Simulation summary

| Compound | Symmetry | Case | Functional | Remark | Result | experiment |
|---|---|---|---|---|---|---|
| ordered Sn0.125Ge0.25Si0.625 | I-42m, No. 121 | - | optB88-vdW | - | volume 23.0 Å³/atom | - |
| La4InSnGe4 | P4/m | - | HSE06 | - | calculated band gap 0.00 eV | - |
| La6PtSe5 | C2/m, No. 12 | Hf_La center (site 1 of 2), sublattice concentration 1/18 | PBEsol | - | substitution energy 2.28 eV | - |
| Ba2MgAl3Ge4 | P-4m2, No. 115 | neutral v_Al center (4-fold site), supercell of 30 atoms | BLYP | - | density of states within about 0.4 eV of the Fermi level 0.192 states/eV per atom | - |
| K2MnCl4Br2 (1 0 1) surface | I4/mmm, No. 139 | 17.0 Å thick film | vdW-DF-C09 | - | ionization potential 6.15 eV | - |
| C14 Laves phase Na2Ba | P63/mmc, No. 194 | W_Na center (site 1 of 2), sublattice concentration 1/24 | r²SCAN+SOC | - | substitution energy 5.95 eV | - |
| BaMgCuAs2 (1 0 0) surface | I-4m2, No. 119 | 8.4 Å thick film | mBEEF | - | density of states within about 0.2 eV of the Fermi level 0.236 states/eV per atom | - |
| Ga2I3 (1 1 0) surface | P21/c, No. 14 | 10.2 Å thick film | BEEF-vdW | doubtful: a missing or small moment may come from starting with too little spin, or none | work function 5.14 eV | - |
| AgCu3 (0 0 1) surface | Imma, No. 74 | 14.7 Å thick film | PBEsol | doubtful | density of states within about 0.2 eV of the Fermi level 0.305 states/eV per atom | - |
| tantalum monoboride (TaB) | Cmcm, No. 63 | - | LDA | - | calculated band gap 0.00 eV | band gap 0 eV (a metal, no gap) |
| CmSe2 | P4/nmm | - | HISS | - | largest spin moment on one atom 6.852 μB | - |
| BiInO3 | Pnma | - | r2SCAN | - | formation energy -1.53 eV/atom | - |
| YUBi2 | P4/mmm | - | PBEsol | - | density 10.19 g/cm³; mean distance to the nearest neighbour 3.113 Å; mean distance from U to its 6 nearest neighbours 3.119 Å; mean distance from Y to its 6 nearest neighbours 3.119 Å | - |
| Bi3SbTe6 | P21/m, No. 11 | - | HSE06 | doubtful: it includes the strain energy of another functional's geometry | formation energy -0.18 eV/atom | - |
| Y4GaTeSe2 | P2/m, No. 10 | neutral v_Se center (site 2 of 2), supercell of 32 atoms | r2SCAN | - | density of states within about 0.4 eV of the Fermi level 0.401 states/eV per atom | - |
| Ti3VO8 | P2/m | - | r2SCAN | - | calculated gap between filled and empty levels 0.439 eV | - |